| Crystal | Space group | Case | Functional | Surface energy [J/m2] |
|---|---|---|---|---|
| CaMgSi | Pnma | (102) surface | r2SCAN | 0.97 |